First-principles data

With ωB97X-D3(BJ), we obtain for the gas-phase reaction between TaBr<sub>5</sub> and SiF<sub>2</sub> yielding the insertion product Ta(SiBrF<sub>2</sub>)Br<sub>4</sub> a r(Ta···Br) in the product (cleaved bond) of 2.97 Å, a residual Ta···Br Mayer bond order in the product after cleavage of that bond of 0.35, a Ta–Si internuclear separation for the product's new bond of 2.54 Å, a product Mayer bond order for the newly created Ta–Si bond of 0.91, a Si–Br internuclear separation for the product's new bond of 2.26 Å and a product Mayer bond order for the newly created Si–Br bond of 0.98.
Calculations on atomic hydrogen incorporated interstitially just below the Si-terminated (10-12) facet of TaSi<sub>2</sub> (1.0 hydrogen atoms per nm², in the most stable of the sites lying 2.15 to 4.3 Å under the surface) with rev-vdW-DF2 (remark: this method missed its lab check on pure metals) yield an absorption energy per H atom with respect to H<sub>2</sub> gas (negative when exothermic) of 0.64 eV and an E − E(H on surface) of 0.98 eV.
With r²SCAN+rVV10, we obtain for a C atom (bonded to 3 H and Al; one of 3 alike) of intact adsorbed AlMe3 on α-cristobalite SiO2(101) with 2.4 OSiMe3 and 2.4 OH per nm² (coverage 0.61 per nm²) (remark: one of several forms of this termination) a shortest C–H bond of 1.09 Å, a longest C-H bond distance of 1.10 Å, an interatomic distance between bonded C and Al atoms of 1.98 Å and a z − z(top heavy atom of the adsorbate-free surface) of -0.5 Å.
Calculations on dissociation of adsorbed CH into adsorbed C and H atoms on the Ni/Si-terminated NiSi(111) surface with harmonic transition-state theory on optB88-vdW//rev-vdW-DF2 (remark: the same calculation in rev-vdW-DF2 missed its lab check on barriers) yield a log10 k<sub>fwd</sub> (s⁻¹) at 200 °C of -4.2, a log10 k<sub>fwd</sub> (s⁻¹) at 300 °C of -1.1 and a log10 k<sub>fwd</sub> (s⁻¹) at 400 °C of 1.0.